Sr₂MgIn₃ (space group Cm) by DFT-r2SCAN -> average bond length from In to its 10 closest atoms 3.372 Å
SrMgAg₂AlIn (space group C2/m) by DFT-r2SCAN -> average bond length from In to its 10 closest atoms 3.121 Å, average bond length from Al to its 10 closest atoms 3.032 Å